Computed values

Rb2TeO3 (C2/m); r2SCAN meta-GGA; formation enthalpy -1.6 eV atom⁻¹
Ba6O3NF2 (C2/m); r2SCAN meta-GGA; formation enthalpy -2.5 eV atom⁻¹
WK$_3$N$_3$ (#63); r2SCAN meta-GGA; formation enthalpy -0.6 eV atom⁻¹
Sr$_2$Pb$_2$Cu$_3$CmO$_8$ (#10); r²SCAN+U; formation enthalpy -1.9 eV atom⁻¹
Sr7Al4Sn9 (Fmm2); r2SCAN meta-GGA; formation enthalpy -0.5 eV atom⁻¹
La3IrGa3Si2 (P-62m); r2SCAN meta-GGA; formation enthalpy -0.8 eV atom⁻¹
Pt$_9$PdCr$_2$ (#123); r2SCAN meta-GGA; formation enthalpy -0.2 eV atom⁻¹
Ir$_6$YbSi$_4$ (#187); r2SCAN meta-GGA; formation enthalpy -0.9 eV atom⁻¹
VFeNiAl (F-43m); r2SCAN meta-GGA; formation enthalpy -0.3 eV atom⁻¹
Pd$_3$Co (#166); r2SCAN meta-GGA; formation enthalpy 0.0 eV atom⁻¹
Ga$_4$In$_3$Mg$_2$ (#2); r2SCAN meta-GGA; formation enthalpy 0.0 eV atom⁻¹
AgRhSr$_6$ (#163); r2SCAN meta-GGA; formation enthalpy -0.2 eV atom⁻¹
Mg$_3$Cd$_2$O$_6$H$_2$ (#164); r²SCAN+rVV10; formation enthalpy -2.0 eV atom⁻¹
GaNi$_8$As$_2$ (#12); r2SCAN meta-GGA; formation enthalpy -0.2 eV atom⁻¹
Pt$_3$SrSi (#12); r2SCAN meta-GGA; formation enthalpy -0.9 eV atom⁻¹
RuSc$_2$La (#123); r2SCAN meta-GGA; formation enthalpy -0.3 eV atom⁻¹